Computed values

HSE predicts that trigonal InN2Sc [P3m1, trigonal] has an energy per atom referenced to the P-3m1-ordered phase with 50% unlike pairs of 11.95 meV per atom. BEEF-vdW gives trigonal Cu2InSn [P-3m1, trigonal] (P-3m1 configuration, 25% heteroatomic pairs) (remark: doubtful: it includes the strain energy of another functional's geometry) an energy per atom referenced to the P-3m1-ordered phase with 50% unlike pairs of 3.926 meV per atom.